| formula | symmetry | system | functional | result | experiment |
|---|---|---|---|---|---|
| CoCuAl2 | P4/mmm | - | r2SCAN | V/N 12.1 Å^3/atom | - |
| triclinic Zn8Ge6IrNbO24 | P-1 | - | r2SCANh | calculated bandgap energy 1.72 eV | - |
| monoclinic PdHf7O16 | Cc | - | HSE06 | calculated bandgap energy 3.02 eV | - |
| rutile cobalt dioxide | - | - | r2SCAN | maximum atomic magnetic moment μ_max 0.55 μ_B; saturation magnetisation μ_0M_s 0.46 T; absolute spin polarisation at the Fermi level 98 %; energy change from FM to the most stable non-FM ordering 66 meV per magnetic atom | - |
| La6Cu5Sb8 | I-4 | - | PBEsol | net magnetic moment μ 0.00 μB/atom | - |
| orthorhombic TaMnSi(112) surface | Pnma | - | r2SCAN | surface energy σ 2.46 J/m2 | - |
| trigonal SrCaIr4 | P-3m1 | - | r2SCAN | V/N 18.3 Å^3/atom | - |
| monoclinic KNa3Ga4Te8 | P21 | against: water | G0W0 from r2SCAN | calculated Eg^QP (G₀W₀) 2.74 eV | - |
| rhombohedral thallium metaborate | R-3c | - | r2SCAN+rVV10 | density 6.81 g/cm^3; energy relative to the most stable decomposition products 40 meV atom⁻¹; E_coh 5.53 eV/atom | - |
| rhombohedral SrPd7ClF15 | R3 | - | r2SCAN0 | enthalpy of formation -1.92 eV/atom | - |
| trigonal Ti7InB12Sb | P3m1 | - | r2SCAN | net magnetic moment μ 0.00 μB/atom | - |
| calcium metagermanate perovskite | Pnma | - | HSE06 | calculated minimum direct energy gap 3.98 eV; calculated Eg (with SOC) 3.91 eV; density 5.17 g/cm^3; energy relative to the most stable decomposition products 95 meV atom⁻¹ | density 5.17 g/cm³ (perovskite) |